Calculated properties

DFT (PBEsol) run on Ba2SrCaSe4 [P2/m] finished: incompressibility = 44 GPa